DFT results

| compound | space group | system | theory | C44 [GPa] | largest on-site spin moment [μB] | Poisson's ratio from the Hill-averaged bulk and shear moduli | longitudinal sound velocity vl (polycrystalline) [km s⁻¹] | vt (polycrystal) [km s⁻¹] | Debye temperature from elastic constants [K] |
|---|---|---|---|---|---|---|---|---|---|
| SrEu3O4 | Pm-3m | on the lattice of BaEu3O4 | DFT-PBE | 54.74 | 6.646 | 0.195 | 4.372 | 2.691 | 339.2 |